Simulation summary

We ran DFT (LDA) on trigonal ordered InTe<sub>0.5</sub>Se<sub>0.25</sub>S<sub>0.25</sub> (space group P3m1) (biaxial ε<sub>∥</sub> = +1.5%, (0001) plane) and found that its energy relative to the unstrained cell is 2.534 meV/atom and its mean in-plane stress, positive in tension is 0.938 GPa.

When a nanosheet of ordered WS<sub>0.5</sub>Se<sub>1.5</sub> (+3% in-plane uniaxial strain perpendicular to the shortest lattice vector, other dimensions fixed) is calculated with DFT-PBE, the energy relative to the unstrained cell is 10.04 meV/atom and the uniaxial stress, positive in tension is 3.391 N/m.

We ran PET-OMAD-S (machine-learned potential) on hexagonal ZrTiVN (space group P-6m2) (biaxial ε<sub>∥</sub> = -2%, (0001) plane) and found that its energy relative to the unstrained cell is 11.46 meV/atom and its mean in-plane stress, positive in tension is -6.668 GPa.

When cubic Ba<sub>2</sub>YNbO<sub>6</sub> (space group Fm-3m) (biaxial ε<sub>∥</sub> = -1.5%, (110) plane) is calculated with DFT-PBEsol, the energy relative to the unstrained cell is 6.099 meV/atom and the mean in-plane stress, positive in tension is -4.508 GPa.

When rhombohedral ordered Na<sub>0.5</sub>Li<sub>0.5</sub>NbO<sub>3</sub> (space group R3) (biaxial ε<sub>∥</sub> = +3%, (11-20) plane) is calculated with PET-OMat-S (machine-learned potential), the energy relative to the unstrained cell is 6.628 meV/atom and the mean in-plane stress, positive in tension is 2.257 GPa.

We ran DFT-PBEsol on monoclinic Na<sub>2</sub>In<sub>2</sub>GeS<sub>6</sub> (space group Cc) (uniaxial strain ∥ [001]: -1.6%) and found that its energy relative to the unstrained cell is 0.815 meV/atom and its uniaxial stress, positive in tension is -0.545 GPa.

We ran rigid-ion Morse (force field) on tetragonal ordered Ba<sub>0.5</sub>Sr<sub>0.5</sub>TiO<sub>3</sub> (space group P4/mmm) (uniaxial strain ∥ [001]: +1.5%) and found that its energy relative to the unstrained cell is 1.220 meV/atom and its uniaxial stress, positive in tension is 2.080 GPa.

When SrMnTiSe4 (space group Imma) (+3% biaxial strain in the (001) plane) is calculated with PET-OMat-S (machine-learned potential), the energy relative to the unstrained cell is 9.559 meV/atom and the mean in-plane stress, positive in tension is 1.883 GPa.

We ran BLYP+D3 on orthorhombic CsCuCl<sub>3</sub> (space group C222<sub>1</sub>) (+1% (001) biaxial strain, out-of-plane dimension fixed) and found that its energy relative to the unstrained cell is 0.965 meV/atom and its mean in-plane stress, positive in tension is 0.515 GPa.

We ran PET-OMAD-S+D3(BJ) (machine-learned potential) on cubic perovskite CsCaF<sub>3</sub> (+3% (001) biaxial strain, out-of-plane dimension fixed) and found that its energy relative to the unstrained cell is 12.79 meV/atom and its mean in-plane stress, positive in tension is 3.547 GPa.

We ran PBE+D3 on monoclinic InTe (space group C2/m) (biaxial ε<sub>∥</sub> = +0.75%, (001) plane) (remark: doubtful: it relaxed to a cell whose proportions differ from the given one's by over 8%) and found that its energy relative to the unstrained cell is 0.562 meV/atom and its mean in-plane stress, positive in tension is 0.346 GPa.

We ran DFT-PBE on WTiO4 (space group Pmn21) (+3.6% shear strain between [010] and [001]) and found that its energy relative to the unstrained cell is 9.957 meV/atom and its shear stress is 7.919 GPa.

When Ta3Nb5N8 (space group P3m1) (-3% biaxial strain in the (0001) plane) is calculated with PET-OMat-S (machine-learned potential), the energy relative to the unstrained cell is 48.09 meV/atom and the mean in-plane stress, positive in tension is -24.26 GPa.

When a two-dimensional crystal of Pt3TeSSe4 (uniaxial strain ε_xx = +1.6%, x ∥ shortest lattice vector) is calculated with DFT-PBEsol, the energy relative to the unstrained cell is 2.101 meV/atom and the uniaxial stress, positive in tension is 1.086 N/m.

We ran EAM (force field) on monoclinic CoAu<sub>2</sub>Cu (space group C2/m) (strained +4.5% in shear between [100] and [010]) and found that its energy relative to the unstrained cell is 2.870 meV/atom and its shear stress is 1.419 GPa.

When tetragonal Ta<sub>2</sub>Se<sub>8</sub>I (space group I422) (biaxial ε<sub>∥</sub> = -1.6%, (001) plane) is calculated with DFT-PBEsol, the energy relative to the unstrained cell is 2.810 meV/atom and the mean in-plane stress, positive in tension is -1.151 GPa.

We ran DFT-PBEsol on CuInAsCl (space group I212121) (+1.2% biaxial strain in the (001) plane) and found that its energy relative to the unstrained cell is 0.970 meV/atom and its mean in-plane stress, positive in tension is 0.608 GPa.

When rhombohedral ordered CsPbBr<sub>1.5</sub>Cl<sub>1.5</sub> (space group R-3m) (+2% (0001) biaxial strain, out-of-plane dimension fixed) is calculated with DFT-PBEsol, the energy relative to the unstrained cell is 3.945 meV/atom and the mean in-plane stress, positive in tension is 0.915 GPa.

We ran EAM (force field) on CuZr (space group Pm-3m) (+0.5% uniaxial strain along [110]) and found that its energy relative to the unstrained cell is 0.213 meV/atom and its uniaxial stress, positive in tension is 0.812 GPa.

When monoclinic In<sub>4</sub>Ga<sub>2</sub>P<sub>5</sub>As (space group Pm) (biaxial ε<sub>∥</sub> = +2%, (100) plane) is calculated with PET-OMAD-S (machine-learned potential), the energy relative to the unstrained cell is 5.079 meV/atom and the mean in-plane stress, positive in tension is 1.683 GPa.

When hexagonal HfN (space group P6<sub>3</sub>/mmc) (uniaxial strain ∥ [0001]: +1.2%) is calculated with MACE-MPA-0 (machine-learned potential), the energy relative to the unstrained cell is 2.338 meV/atom and the uniaxial stress, positive in tension is 5.312 GPa.

When rhombohedral RuCo<sub>3</sub>Si<sub>4</sub> (space group R3) (biaxial ε<sub>∥</sub> = +3%, (10-10) plane) is calculated with DFT-PBEsol (remark: doubtful), the energy relative to the unstrained cell is 24.15 meV/atom.

We ran PBE+D3(BJ) on hexagonal MoSeTe (space group P-6m2) (biaxial ε<sub>∥</sub> = -2.25%, (0001) plane) and found that its energy relative to the unstrained cell is 14.12 meV/atom and its mean in-plane stress, positive in tension is -4.676 GPa.

We ran PET-OMAD-S+D3(BJ) (machine-learned potential) on In2Al3P5 (space group Imm2) (+2% biaxial strain in the (100) plane) and found that its energy relative to the unstrained cell is 8.036 meV/atom and its mean in-plane stress, positive in tension is 2.950 GPa.